Simulation summary

wurtzite beryllium oxide, vacancy on O's site, direction-averaged, defect charge +2, carrier-phonon scattering not included by PBEsol (partly with r²SCAN force constants) + T-matrix and Boltzmann transport (remark: the same calculation in r2SCAN missed its lab check on dopants that give free carriers; the defect's scattering is probably a little low; a lower structure may have been missed; this charge state may not be the stable one) -> threshold defect concentration (lowering the lattice thermal conductivity at 300 K by 10%) 6.5e+18 cm⁻³, threshold defect concentration (lowering the lattice thermal conductivity at 300 K by 50%) 7.7e+19 cm⁻³